- B-doped silica glass with B/Si = 4/15 (simulated as Si30B8O72), one triplet O2 molecule: transition-state theory on r2SCAN on r2SCAN+rVV10 geometries (remark: not checked against measurements; the glass is a bond-switching model; the search can miss sites where the gas takes an electron or reacts; uncertain by an order of magnitude or more; a real film may be far more permeable) log₁₀[P/(mol m⁻¹ s⁻¹ Pa⁻¹)] for the dilute gas at 25 °C, 5-cell median -28.3, log₁₀[P/(mol m⁻¹ s⁻¹ Pa⁻¹)] for the dilute gas at 200 °C, 5-cell median -23.4, log₁₀[P/(mol m⁻¹ s⁻¹ Pa⁻¹)] for the dilute gas at 400 °C, 5-cell median -20.8, log₁₀[P/(mol m⁻¹ s⁻¹ Pa⁻¹)] for the dilute gas at 900 °C, 5-cell median -18.2
- HfAl2O5 in the amorphous state, one H2 molecule, at the bottleneck in one periodic cell, closest contact 1.74 Å between H of the gas and O of the glass, opening centred 1.61 Å from the nearest atom of the undisturbed structure: transition-state theory on r2SCAN+rVV10 (remark: not checked against measurements; a learned potential made the glass; bonds of the glass change; for the intact gas, which may also react with the glass; one of the path's saddles is unconfirmed, so the barrier may be too low; uncertain by an order of magnitude or more; a real film may be far more permeable) base-10 logarithm of the gas permeability of that cell in mol/(m·s·Pa) at 25 °C in the dilute limit -54.3, base-10 logarithm of the gas permeability of that cell in mol/(m·s·Pa) at 200 °C in the dilute limit -39.4, base-10 logarithm of the gas permeability of that cell in mol/(m·s·Pa) at 400 °C in the dilute limit -31.8
- amorphous GeSe2, one N2 molecule, at one cell's bottleneck, centred 2.02 Å from the nearest atom of the undisturbed glass, closest contact N to Se 3.01 Å: transition-state theory on r2SCAN+rVV10 (remark: not checked against measurements; a learned potential made the glass; uncertain by an order of magnitude or more; a real film may be far more permeable) base-10 logarithm of the gas permeability of that cell in mol/(m·s·Pa) at 25 °C in the dilute limit -26.4, base-10 logarithm of the gas permeability of that cell in mol/(m·s·Pa) at 200 °C in the dilute limit -22.0, base-10 logarithm of the gas permeability of that cell in mol/(m·s·Pa) at 400 °C in the dilute limit -19.6
- TiSi2O6 in the amorphous state, one NO molecule: transition-state theory on rev-vdW-DF2 on r2SCAN+rVV10 geometries (remark: not checked against measurements; a learned potential made the glass; the search can miss sites where the gas takes an electron or reacts; uncertain by an order of magnitude or more; a real film may be far more permeable; in some cells the top is approximate, as no saddle converged) log₁₀[P/(mol m⁻¹ s⁻¹ Pa⁻¹)] for the dilute gas at 200 °C, 5-cell median -25.2, log₁₀[P/(mol m⁻¹ s⁻¹ Pa⁻¹)] for the dilute gas at 400 °C, 5-cell median -22.3, log₁₀[P/(mol m⁻¹ s⁻¹ Pa⁻¹)] for the dilute gas at 900 °C, 5-cell median -19.3
- Nb2O5 in the amorphous state, one H2O molecule: transition-state theory on rev-vdW-DF2 on r2SCAN+rVV10 geometries (remark: not checked against measurements; a learned potential made the glass; may hold only below about 10^-8 Pa; for the intact gas, which may also react with the glass; uncertain by an order of magnitude or more; a real film may be far more permeable; in some cells one of the path's saddles is unconfirmed, so the barrier may be too low, or a lower path may be missing, or what the saddle joins is unconfirmed, or the barrier is only a lower bound for its path, or the energy may include a settling of the glass) log₁₀[P/(mol m⁻¹ s⁻¹ Pa⁻¹)] for the dilute gas at 25 °C, 5-cell median -20.9
- a-SiO2 with OH:Si = 1:6 (Si36O75H6 cell), one Cl2 molecule, at the bottleneck in one periodic cell, closest contact 2.31 Å between Cl of the gas and H of the glass, opening centred 0.73 Å from the nearest atom of the undisturbed structure: transition-state theory on r2SCAN+rVV10 (remark: not checked against measurements; the glass is a bond-switching model; uncertain by an order of magnitude or more; a real film may be far more permeable) base-10 logarithm of the gas permeability of that cell in mol/(m·s·Pa) at 200 °C in the dilute limit -25.8, base-10 logarithm of the gas permeability of that cell in mol/(m·s·Pa) at 400 °C in the dilute limit -22.8
- amorphous ZnSnO3, one H2O molecule, at one cell's bottleneck, in a ring of 3 Sn, 2 Zn and 5 O atoms, centred 1.67 Å from the nearest atom of the undisturbed glass, closest contact H to O 1.27 Å: transition-state theory on r2SCAN+rVV10 (remark: not checked against measurements; a learned potential made the glass; bonds of the glass change; for the intact gas, which may also react with the glass; uncertain by an order of magnitude or more; a real film may be far more permeable) base-10 logarithm of the gas permeability of that cell in mol/(m·s·Pa) at 200 °C in the dilute limit -43.9, base-10 logarithm of the gas permeability of that cell in mol/(m·s·Pa) at 400 °C in the dilute limit -35.8